First-principles data

crystal  symmetry  system  theory  magnetic moment [μ_B/atom]
cubic manganese ditelluride (MnTe<sub>2</sub>)  Pa-3  (110) in-plane biaxial strain of +1.5%  LAK  1.19
trigonal VSn<sub>2</sub>Se<sub>6</sub>  P-3m1  +1.12% [11-20]/[0001] shear strain  PBE+D3(BJ)  0.13